First-principles data

decomposition of adsorbed Mo(NH₃)F to adsorbed MoF and NH₃ over the Mo/N-terminated (001) surface of β-Mo₂N by rev-vdW-DF2 => Mo-N distance in the transition state (breaking bond) 2.46 Å, magnitude of the transition state's imaginary frequency (rigid slab) 112 cm-1, net Bader charge on the adsorbate in the transition state 0.05 e, zero-point correction to the forward barrier -0.02 eV
reaction Mo((CH3)3CN)2(N(CH3)2)2* → Mo((CH3)3CN)2(N(CH3)2)* + N(CH3)2* on Mo(110) precovered with 9.1 NH per nm², 1.75 nm² cell by rev-vdW-DF2 (remark: the layer rearranges into a higher form than its reference, and a lower one may exist) => Mo-N distance in the transition state (breaking bond) 2.67 Å, magnitude of the transition state's imaginary frequency (rigid slab) 55 cm-1, net Bader charge on the adsorbate in the transition state -1.27 e, zero-point correction to the forward barrier 0.12 eV
reaction Mo((CH3)3CN)2(N(CH3)2)* → Mo((CH3)3CN)(N(CH3)2)* + (CH3)3CN* on Si-terminated hexagonal MoSi2(10-11) by rev-vdW-DF2 => Mo-N distance in the transition state (breaking bond) 2.67 Å, magnitude of the transition state's imaginary frequency (rigid slab) 116 cm-1, net Bader charge on the adsorbate in the transition state -2.32 e, zero-point correction to the forward barrier -0.06 eV